Calculated properties

r2SCAN gives the (100) surface of Y3AlN [Pm-3m] a specific surface energy of 1.2 J m⁻².
r²SCAN+rVV10 predicts that GeSi3(01-15) [R-3m, No. 166] has a specific surface energy of 1.5 J m⁻².
r2SCAN gives the (210) surface of Ca2HfO4 [P4122] (remark: perhaps lowered by a distortion) a specific surface energy of 1.2 J m⁻².
r²SCAN+rVV10 predicts that Cs2PtZn(11-20) [P-3m1, No. 164] has a specific surface energy of 0.3 J m⁻².